## dissociation of adsorbed CoI$_2$ into adsorbed CoI and I on the Co/Si-terminated CoSi(100) surface
harmonic transition-state theory on RPBE//rev-vdW-DF2 results
log10 of the rate constant of the forward reaction in s⁻¹ at 200 °C: 6.7
log10 of the rate constant of the forward reaction in s⁻¹ at 300 °C: 7.7
log10 of the rate constant of the forward reaction in s⁻¹ at 400 °C: 8.4
log10 of the reverse rate constant in s⁻¹ at 300 °C, per site at unit coverages: 10.7

## hydroxylated HfO$_2$ (monoclinic) ($\bar{1}$11), 2.3 terminal + 2.3 bridging OH/nm^2, reaction O-H* + SiMe3Cl → O-SiMe3* + HCl (first ligand exchange), 1.31 nm² supercell
RPBE//r2SCAN+rVV10 results
remark: not checked against measurements
adsorption energy prior to reaction, negative for binding: 0.31 eV
net reaction energy including product desorption, from separated reactants to separated products: 0.39 eV
reaction energy to the adsorbed product state, referenced to the separated reactants, before desorption: 0.40 eV
desorption energy of the volatile product: -0.01 eV